Computed values

| crystal | case | functional | remark | result |
|---|---|---|---|---|
| non-crystalline In–Ga–Zn oxide with [In]:[Ga]:[Zn] = 3:1:2 | O atom (bonded to 2 In and 1 Ga at 1.86 to 2.23 Å), quenched, defect-free, sample ID 2 | LAK on r2SCAN geometries | such values missed their lab check; a learned potential made the glass | quadrupole coupling C_Q of ¹⁷O 6.36 MHz |
| MeNH2 adsorbed on bare TiN(100) | non-dissociative adsorption, θ = 0.86 nm⁻² | RPBE | the same calculation in r2SCAN+rVV10 missed its lab check; the program warned about an electronic state | adsorption energy (negative if bound) -0.42 eV |
| gas-phase dissociative ionization e⁻ + BHEt → BEt + H⁺ + 2 e⁻ | - | ωB97M-V//ωB97X-D3(BJ) | not checked against measurements | thermochemical threshold energy at 0 K 16.56 eV |
| SiH4 adsorbed on Ni-terminated δ-Ni2Si(100) (axes b < a < c) precovered with 1.9 (EtCp) per nm² | surface cell area 1.57 nm² | rev-vdW-DF2 | this method missed its lab check on clean surfaces; it may split as it lands | adsorption energy (negative if bound) -1.33 eV |